Relaxed structures from a DFT study of interstitial H near the interface of Al2O3 on Al0.25Ga0.75N(0001)

They can include metastable forms and reference structures, such as a clean host or a free molecule. Learned potentials proposed many of the starting structures, and made any amorphous part.

A periodic cell (Al142Ga112H9N150O158, net moment 1 μB), relaxed in HSE06:
571
Lattice="11.037 11.47 0 -11.92 11.47 0 -0.3357 -0.4538 23.5157" pbc="T T T"
N -8.436 12.358 0.019
N 3.045 12.366 0.02
N 5.137 14.666 0.047
N 2.527 4.003 0.129
N -0.534 4.791 0.123
N -3.64 5.496 0.075
N 0.789 10.094 0.068
N -3.159 13.794 0.136
N -6.35 14.659 0.055
N 2.11 15.465 0.118
N -0.903 16.227 0.103
H -4.484 17.329 0.068
N 0.352 21.562 0.066
N 0.353 1.684 0.21
N 4.58 6.33 0.231
N -4.572 8.594 0.187
N 6.871 8.711 0.203
N -0.074 13.139 0.203
N 8.284 13.871 0.162
N 4.263 17.768 0.206
N 1.67 7.095 0.294
N -1.46 7.839 0.328
N -7.541 9.333 0.254
N 3.918 9.352 0.272
N -2.363 10.895 0.327
N 9.109 10.921 0.336
N -5.394 11.633 0.324
N 6.078 11.687 0.327
N 1.288 18.556 0.284
N -1.896 19.305 0.326
Al -6.758 12.931 0.732
Al 4.718 12.96 0.736
Ga -9.743 13.654 0.729
Ga 1.741 13.654 0.728
Ga -1.431 14.455 0.744
Ga -4.543 15.082 0.661
Ga 6.907 15.191 0.692
Ga -1.005 3.007 0.761
Ga 4.314 4.484 0.79
Ga 1.212 5.256 0.813
Ga -1.914 5.997 0.814
Ga -4.947 6.766 0.782
Ga -8.922 10.627 0.76
Ga 2.541 10.645 0.767
Ga -0.531 11.337 0.812
Ga 3.885 15.944 0.772
Ga 0.813 16.717 0.804
Ga -2.26 17.437 0.79
Al 3.038 19.05 0.848
Ga -0.972 22.812 0.812
Ga 6.29 7.003 0.929
Al 3.392 7.613 0.866
Ga 0.315 8.367 0.865
Ga -2.828 9.082 0.902
Ga 8.642 9.093 0.911
Al -5.826 9.836 0.863
Al 5.62 9.92 0.879
Al -3.632 12.153 0.88
Al 7.837 12.196 0.888
Ga -0.098 19.826 0.851
N -0.973 2.974 2.715
N 4.298 4.507 2.747
N -4.969 6.804 2.739
N -5.833 9.896 2.749
N -8.941 10.675 2.723
N 2.528 10.685 2.731
N -6.762 12.873 2.676
N 4.711 12.884 2.682
N -9.778 13.645 2.706
N 1.698 13.65 2.705
N -1.417 14.445 2.701
N -4.534 15.21 2.661
N 6.946 15.202 2.694
N 3.862 15.972 2.732
N -2.33 17.486 2.741
N 2.943 19.038 2.736
N 1.224 5.31 2.769
N -1.879 6.017 2.77
N 6.444 6.868 2.847
N 3.354 7.585 2.756
N 0.364 8.32 2.806
N -2.772 9.094 2.82
N 8.702 9.099 2.828
N 5.629 9.927 2.767
N -0.547 11.378 2.755
N 10.937 11.376 2.756
N -3.691 12.156 2.759
N 7.787 12.161 2.769
N 0.786 16.778 2.759
N -0.067 19.781 2.793
Ga -7.625 9.373 3.348
Al -5.43 11.659 3.337
Al -8.489 12.407 3.339
Al 2.985 12.415 3.344
Ga -3.198 13.955 3.345
Ga -6.293 14.677 3.315
Ga 5.185 14.678 3.327
Ga 2.097 15.454 3.349
Ga -4.127 17.001 3.324
Ga 0.355 1.702 3.359
Ga 2.531 3.98 3.353
Ga -0.543 4.751 3.388
Ga -3.66 5.508 3.361
Ga 4.685 6.3 3.405
Al 1.647 7.056 3.39
Ga -1.433 7.811 3.392
Ga -4.542 8.584 3.408
Ga 3.842 9.386 3.365
Ga 0.79 10.126 3.407
Ga -2.329 10.893 3.396
Ga 9.153 10.899 3.398
Al 6.044 11.681 3.353
Ga -0.089 13.174 3.355
Ga 8.283 13.953 3.359
Ga -0.986 16.22 3.375
Ga 4.298 17.763 3.354
Al 1.226 18.521 3.373
Ga -1.873 19.281 3.377
Ga 0.354 21.59 3.398
Ga 6.929 8.639 3.456
N -5.409 11.655 5.239
N 0.303 1.726 5.317
N -2.705 2.483 5.319
N 2.53 3.98 5.306
N -0.563 4.711 5.348
N -3.678 5.55 5.316
N -6.694 6.322 5.312
N 4.761 6.321 5.349
N 1.645 7.042 5.287
N -1.459 7.843 5.342
N -7.65 9.393 5.299
N 3.825 9.397 5.315
N -10.664 10.131 5.344
N -2.318 10.844 5.348
N 6.068 11.664 5.252
N -8.525 12.373 5.257
N 2.952 12.376 5.262
N -0.14 13.199 5.313
N -3.15 13.955 5.306
N -6.286 14.693 5.276
N 5.193 14.694 5.285
N 2.092 15.454 5.301
N -1.006 16.184 5.334
N -4.127 17.026 5.292
N 1.212 18.512 5.272
N -1.899 19.314 5.33
N -4.502 8.568 5.359
N 6.976 8.59 5.393
N 0.812 10.134 5.352
N 9.164 10.847 5.351
Ga 2.086 2.196 5.949
Ga -4.073 3.74 5.921
Ga 4.305 4.506 5.902
Ga -1.886 6.03 5.927
Al -4.958 6.812 5.912
Al 6.513 6.818 5.906
Ga -8.06 7.588 5.914
Ga 3.404 7.596 5.936
Ga 0.33 8.335 5.945
Al -2.757 9.092 5.934
Al 8.729 9.097 5.943
Ga -5.857 9.875 5.913
Ga 5.614 9.888 5.934
Al -8.937 10.637 5.924
Al 2.537 10.642 5.933
Ga -3.645 12.158 5.921
Ga 7.836 12.158 5.931
Ga -6.753 12.906 5.897
Ga 4.722 12.912 5.908
Ga 1.643 13.67 5.947
Al -1.428 14.435 5.941
Ga -4.516 15.216 5.908
Ga 3.868 15.985 5.892
Ga 0.769 16.73 5.946
Ga -2.333 17.502 5.913
Ga -0.106 19.801 5.934
Ga -0.098 -0.075 5.965
Al -0.984 2.962 5.951
Ga 1.21 5.258 5.958
Ga -0.544 11.397 5.964
N 4.263 4.497 7.841
N -4.951 6.812 7.8
N 6.526 6.813 7.797
N -2.733 9.105 7.83
N 8.751 9.106 7.836
N -8.918 10.612 7.824
N 2.558 10.615 7.832
N -6.766 12.921 7.849
N 3.823 15.972 7.833
N -0.063 -0.046 7.923
N 2.052 2.231 7.926
N -0.985 2.909 7.862
N -4.047 3.705 7.874
N 1.245 5.231 7.934
N -1.867 6.016 7.868
N -8.052 7.628 7.867
N 3.421 7.631 7.884
N 0.34 8.321 7.893
N -5.899 9.882 7.86
N 5.575 9.886 7.877
N -0.507 11.425 7.922
N -3.642 12.182 7.88
N 7.838 12.181 7.89
N 4.712 12.923 7.858
N 1.61 13.704 7.923
N -1.427 14.381 7.852
N -4.489 15.178 7.862
N 0.803 16.702 7.923
N -2.31 17.487 7.856
N -0.099 19.79 7.883
Ga -6.726 6.304 8.414
Ga 4.752 6.303 8.415
Ga -4.524 8.623 8.438
Ga 6.956 8.624 8.438
Ga -6.297 14.709 8.438
Ga 5.18 14.712 8.442
Al 0.325 1.693 8.545
Al -2.734 2.455 8.463
Al 2.566 3.973 8.484
Ga -0.578 4.722 8.508
Ga -3.644 5.528 8.47
Ga 1.67 7.058 8.516
Ga -1.429 7.798 8.508
Al -7.627 9.383 8.466
Al 3.848 9.386 8.478
Ga -10.675 10.098 8.535
Ga 0.801 10.101 8.539
Ga -2.291 10.892 8.5
Ga 9.191 10.892 8.506
Ga -5.425 11.667 8.498
Ga 6.054 11.671 8.509
Ga -8.529 12.396 8.508
Ga 2.948 12.399 8.513
Al -0.118 13.165 8.54
Al -3.177 13.926 8.452
Al 2.125 15.446 8.476
Ga -1.02 16.194 8.497
Ga -4.086 16.999 8.463
Ga 1.233 18.529 8.503
Ga -1.867 19.266 8.503
N -2.704 2.475 10.345
N -6.711 6.281 10.334
N 4.767 6.281 10.336
N -3.145 13.946 10.335
N 2.65 3.981 10.394
N -3.67 5.54 10.418
N -4.543 8.702 10.373
N 6.937 8.702 10.374
N -7.626 9.417 10.363
N 3.851 9.418 10.373
N -2.267 10.887 10.448
N -6.318 14.742 10.374
N 5.161 14.743 10.378
N 2.21 15.453 10.385
N -4.111 17.01 10.412
N -1.859 19.232 10.45
N 0.302 1.684 10.497
N -0.605 4.701 10.479
N 1.691 7.03 10.488
N -1.42 7.763 10.455
N -10.63 10.046 10.5
N 0.848 10.046 10.503
N 9.213 10.887 10.453
N -5.46 11.679 10.46
N 6.019 11.681 10.47
N -8.554 12.363 10.478
N 2.924 12.365 10.481
N -0.139 13.154 10.491
N -1.046 16.172 10.468
N 1.252 18.502 10.476
Ga -4.076 3.72 10.92
Ga 1.232 5.201 10.894
Ga -4.517 15.19 10.911
Ga 0.792 16.673 10.881
Al -1.022 2.935 11.044
Al 4.382 4.563 10.985
Ga -4.977 6.87 10.958
Ga 6.502 6.87 10.957
Ga -7.984 7.601 10.969
Ga 3.494 7.6 10.973
Ga -2.734 9.11 11.001
Ga 8.746 9.109 11
Al -5.887 9.912 10.986
Al 5.593 9.911 10.99
Ga -3.64 12.165 11.049
Ga -6.797 12.985 11.022
Ga 4.68 12.987 11.03
Al -1.463 14.406 11.034
Al 3.94 16.034 10.985
Ga 2.083 2.231 11.066
Ga 0.337 8.257 11.147
Al -8.927 10.603 11.107
Al 2.551 10.604 11.111
Ga 7.839 12.164 11.059
Ga 1.642 13.704 11.062
Ga -0.102 19.727 11.141
Ga -1.942 6.013 11.171
Ga -11.98 11.287 11.185
Ga -0.503 11.288 11.182
Ga -2.382 17.482 11.166
H -3.601 12.202 12.589
H 7.88 12.197 12.599
O 1.157 4.984 12.722
O -4.87 7.35 12.723
O 6.609 7.348 12.722
O -6.144 9.91 12.726
O 5.336 9.908 12.73
O -4.583 14.833 12.741
O 4.3 16.228 12.749
O 0.723 16.459 12.709
O -7.591 7.482 12.769
O 3.885 7.479 12.774
O -2.402 8.954 12.822
O -7.177 13.482 12.842
O 4.302 13.486 12.849
O 6.896 14.836 12.752
O -7.182 16.226 12.752
O -2.842 20.426 12.82
O -1.07 2.973 12.87
O -8.886 10.785 12.904
O 2.594 10.782 12.907
O -1.51 14.443 12.858
O 1.881 2.421 12.99
O -2.471 6.108 13.006
O 0.24 7.867 13.049
O -0.237 10.717 12.987
O 1.444 13.897 12.982
O -2.909 17.58 13.001
O -0.199 19.34 13.043
O -0.678 22.193 12.99
Al -3.312 7.642 13.557
Al -6.224 14.843 13.622
Al 5.254 14.847 13.629
Al -3.752 19.113 13.554
Al 0.515 3.555 13.668
Al -6.147 8.296 13.692
Al 5.332 8.294 13.693
Al -3.16 14.308 13.736
Al 0.077 15.031 13.655
Al -2.72 2.842 13.75
Al 4.003 6.039 13.795
Al 0.843 6.365 13.787
Al -7.312 10.736 13.835
Al 4.169 10.736 13.838
Al 3.564 17.511 13.79
Al 0.405 17.838 13.777
Al -0.895 9.184 13.944
Al -1.336 20.656 13.944
Al -8.588 13.618 13.98
Al 2.887 13.627 13.984
Al -10.333 11.144 14.188
Al 1.15 11.139 14.183
O -0.359 5.352 14.601
O 2.419 6.161 14.648
O -3.214 12.739 14.615
O 8.264 12.743 14.627
O -0.794 16.812 14.583
O 1.98 17.638 14.638
Al -2.14 5.699 14.792
O -4.501 8.558 14.753
O 6.98 8.557 14.751
O -6.361 11.864 14.817
O 5.122 11.862 14.82
O -7.759 14.979 14.843
O 3.721 14.992 14.844
Al -2.574 17.167 14.786
O -6.364 6.779 14.91
O 5.116 6.776 14.911
O -7.225 9.305 14.865
O 4.254 9.303 14.866
O -2.446 3.949 15.05
O -1.877 7.593 14.986
O -8.802 12.142 14.989
O 2.68 12.145 14.988
O 0.016 12.262 15.05
O -2.888 15.418 15.031
O -2.311 19.065 14.982
O 0.455 0.79 15.071
O 0.76 9.639 15.123
O -1.986 10.184 15.113
O 9.492 10.187 15.115
O -5.213 14.367 15.072
O 6.263 14.372 15.085
O 0.315 21.109 15.121
Al -1.735 11.906 15.246
Al 9.739 11.909 15.264
O 0.846 3.343 15.401
Al -4.858 12.544 15.431
Al 6.621 12.546 15.44
O 0.426 14.812 15.383
O -3.947 5.845 15.531
O -4.385 17.314 15.529
Al -3.455 9.533 15.839
Al 8.024 9.533 15.838
Al -4.957 7.234 16.004
Al 6.525 7.232 16.002
Al -3.964 4.131 16.183
Al -4.401 15.595 16.165
Al -0.111 4.733 16.331
Al -0.535 16.199 16.312
Al 2.369 6.334 16.42
O -4.191 11.001 16.403
O 7.292 11 16.409
Al -7.386 12.215 16.355
Al 4.094 12.212 16.356
Al 1.933 17.816 16.408
Al 0.128 13.385 16.543
Al 0.559 1.923 16.561
Al -7.438 9.025 16.554
Al 4.042 9.019 16.555
Al -7.56 15.314 16.581
Al 3.926 15.323 16.584
O -8.952 8.096 16.726
O 2.529 8.086 16.727
O -1.156 1.277 16.785
O -1.723 5.682 16.821
Al 1.003 9.095 16.771
O -1.59 12.734 16.768
O -2.152 17.149 16.794
Al 0.557 20.569 16.769
O 0.755 6.127 16.874
Al -1.825 7.461 16.905
O 0.317 17.603 16.852
Al -2.263 18.93 16.902
O -3.482 8.164 16.977
O -5.748 12.796 17.033
O 5.731 12.789 17.041
O -3.919 19.632 16.974
O -8.087 13.721 17.14
O 3.399 13.726 17.132
O -6.159 7.942 17.221
O 5.325 7.94 17.22
O -5.976 15.868 17.212
O 5.503 15.879 17.23
O 3.282 5.097 17.285
O -0.658 8.757 17.297
O 3.968 10.649 17.3
O -7.514 10.654 17.301
O 2.846 16.583 17.278
O -1.104 20.236 17.299
O -0.625 14.863 17.527
O -0.195 3.403 17.558
O -3.401 15.154 17.642
O -2.975 3.695 17.669
Al -4.737 11.747 17.927
Al 6.74 11.737 17.934
Al -2.283 13.835 17.941
Al -1.856 2.376 17.958
O -10.402 12.791 18.002
O 1.088 12.777 17.981
O -9.911 9.797 18.361
O 1.582 9.788 18.36
Al -2.799 16.69 18.523
Al -2.389 5.237 18.56
O -3.412 12.563 18.647
O 8.058 12.564 18.654
Al -8.645 13.698 18.818
Al 2.85 13.695 18.811
O -2.189 18.558 18.847
O -1.744 7.107 18.864
Al -6.411 7.58 18.942
Al 5.075 7.575 18.941
Al -1.19 9.185 18.972
Al -6.027 16.008 19.02
Al 5.458 16.011 19.049
Al -1.632 20.676 18.97
O -5.565 10.702 19.089
O 5.915 10.686 19.092
Al -10.392 11.378 19.103
Al 1.093 11.372 19.092
O 2.116 3.584 19.221
O -2.785 10 19.206
O 8.69 10.004 19.215
Al -7.386 10.565 19.216
Al 4.094 10.556 19.216
O -0.616 10.894 19.175
O 1.689 15.053 19.189
Al 2.493 16.687 19.233
O -1.069 22.387 19.188
Al 0.286 3.358 19.341
Al 2.944 5.21 19.253
O 4.666 5.909 19.285
O -7.735 8.729 19.264
O 3.75 8.72 19.267
Al -0.136 14.814 19.311
O 4.215 17.384 19.297
O 1.698 6.549 19.367
O -1.319 13.498 19.448
O -1.23 16.304 19.448
O 1.252 18.03 19.352
O -0.915 2.056 19.489
O -0.829 4.835 19.499
Al 1.953 8.354 19.531
Al -2.05 11.84 19.549
O -8.516 11.989 19.474
O 2.969 11.986 19.469
O -7.118 14.665 19.535
O 4.364 14.656 19.531
O -4.373 16.556 19.536
Al 1.503 19.831 19.525
O -3.943 5.112 19.577
Al 9.41 11.855 19.574
Al -0.175 6.562 19.697
Al -4.361 9.596 19.723
Al 7.118 9.579 19.732
Al -0.62 18.028 19.683
O -4.989 8.011 19.81
O 6.493 7.993 19.818
O 0.128 8.412 19.955
O -0.327 19.884 19.953
O -10.334 11.116 21.02
O 1.149 11.115 21.016
O 0.554 3.531 21.224
O 3.076 5.023 21.178
O -7.495 10.526 21.193
O 3.984 10.521 21.197
O -5.187 13.502 21.243
O 6.274 13.466 21.236
O 0.139 14.974 21.193
O 2.609 16.501 21.167
O -9.437 8.582 21.345
O -2.608 11.965 21.272
O 8.847 11.984 21.299
O -2.882 15.13 21.325
O 2.048 8.58 21.352
O -8.507 13.67 21.431
O 2.978 13.664 21.424
Al -6.687 14.342 21.425
Al 4.789 14.325 21.418
O 5.35 16.149 21.426
Al -4.26 16.419 21.401
O -1.132 17.722 21.444
O -2.546 3.76 21.483
Al -3.892 5.039 21.517
O -0.672 6.277 21.46
O 7.247 9.645 21.498
O -4.241 9.665 21.494
Al -8.737 11.843 21.549
Al 2.744 11.838 21.547
O -6.102 16.161 21.459
O -3.472 6.836 21.608
O -6.665 7.555 21.599
O 4.814 7.554 21.62
O -1.452 9.178 21.62
Al 0.475 9.511 21.628
O -3.932 18.263 21.634
O -1.903 20.642 21.631
Al 0.026 20.98 21.63
Al -0.888 4.457 21.72
Al -3.552 13.475 21.749
Al 1.817 15.015 21.75
Al -1.295 15.889 21.703
Al 2.248 3.554 21.759
Al -4.863 7.988 21.756
Al 6.612 7.968 21.776
Al 7.89 13.501 21.782
Al 4.479 5.811 21.892
Al -7.816 8.919 21.902
Al 3.665 8.919 21.919
Al 4.024 17.279 21.853
Al -1.86 7.447 22.016
Al -2.725 10.374 22.022
Al 8.746 10.378 22.032
Al -2.315 18.899 22.01
H 0.009 1.21 22.707
H -0.414 12.66 22.7
H 1.316 6.665 22.791
H -5.701 11.159 22.815
H 5.771 11.202 22.819
H 0.924 18.124 22.78
N -4.081 16.181 23.358
